At the GGA-PBEsol level, TiPt5P in P4/mmm (+1.5% shear strain between [110] and [001]) shows a density of states within about 0.2 eV of the Fermi level of 0.606 states/eV per atom, an energy relative to the unstrained cell of 0.687 meV/atom and a shear stress of 0.981 GPa.
As measured, unstrained CdIn2S4 (phase not stated) has a smallest direct gap of 2.65 eV (77 K, photovoltaic effect). According to HSE06@PBE, cadmium indium sulfide (CdIn<sub>2</sub>S<sub>4</sub>) in I-4 (at the lattice parameters of CdGa<sub>2</sub>S<sub>4</sub>) has a calculated smallest direct gap of 2.362 eV.